Simulation summary

clean (010) surface of β-Ga2O3, surface Ga atom (bonded to 4 O, and to Cl of the adsorbate; 0.3 Å below the adsorbate-free surface's top heavy atom) beside intact adsorbed MoO2Cl2, surface coverage 0.73 nm⁻² / PBEsol ΔSCF on r2SCAN+rVV10 geometries (remark: its lab check passed, but had no case like this; the surface is metastable, as it has a lower form; its calibration, in a metal, may not carry over; at best metastable, as a reacted form is lower) / core-level Ga 2p3/2 binding energy (from the vacuum level of the adsorbate-free surface, calibrated to one measured line): 1122.88 eV